- monoclinic HfO2 in P21/c, no. 14, N_O–H_i complex, lowest-energy configuration for each charge state: HSE06 hybrid DFT (remark: not checked against measurements) lowest eigenvalue of the elastic dipole tensor in charge state +2, with the Fermi level at the VBM (positive for lattice expansion) -0.1 eV, middle of the three eigenvalues of the elastic dipole P, charge state q = +2, Fermi level pinned at the VBM, P > 0 for expansion 5.8 eV, P_max(q = +2, EF = E_VBM), largest eigenvalue of the elastic dipole tensor (positive = expansion) 9.8 eV
- 4H-SiC in P63mc, no. 186, B_Si–O_i complex, lowest-energy configuration for each charge state: DD-r2SCAN (remark: not checked against measurements) lowest eigenvalue of the elastic dipole tensor in charge state -1, with the Fermi level at the VBM (positive for lattice expansion) -4.1 eV, middle of the three eigenvalues of the elastic dipole P, charge state q = -1, Fermi level pinned at the VBM, P > 0 for expansion -3.6 eV, P_max(q = -1, EF = E_VBM), largest eigenvalue of the elastic dipole tensor (positive = expansion) 22.1 eV